Simulation summary

| compound | space group | system | functional | remark | E_surf [J/m^2] |
|---|---|---|---|---|---|
| orthorhombic Zn2Ni11O13 | Immm | (011) surface | r2SCAN+U | may be polar | 1.44 |
| rhombohedral LiTbSe2 | R-3m | (0001) surface, another termination | DFT-r2SCAN | may be polar | 1.01 |
| cubic Sc2CoRu | Fm-3m | (311) surface | DFT-r2SCAN | - | 1.88 |
| K2Co3Ga13 | Pmma | (001) surface, no spin | r2SCAN+rVV10 | - | 0.49 |
| rhombohedral Ga3O3N | R-3m | (02-21) surface | DFT-r2SCAN | may be polar | 1.92 |
| marcasite-type RuSb2 | - | (010) surface | DFT-r2SCAN | - | 1.19 |
| orthorhombic Mg2Cu | Fddd | (131) surface | DFT-r2SCAN | - | 1.09 |
| Ti3AlB4N2 | P63/mmc | (10-16) surface | DFT-r2SCAN | - | 2.91 |
| cubic RhPdZnIn | F-43m | (331) surface | r2SCAN+rVV10 | - | 1.67 |
| AcNiC2 | P41 | (110) surface, no spin | DFT-r2SCAN | - | 0.74 |
| hexagonal Pt2As | P63/mmc | (10-11) surface | DFT-r2SCAN | - | 1.14 |
| monoclinic SrLaMgSbO6 | Pc | (011) surface | DFT-r2SCAN | - | 1.53 |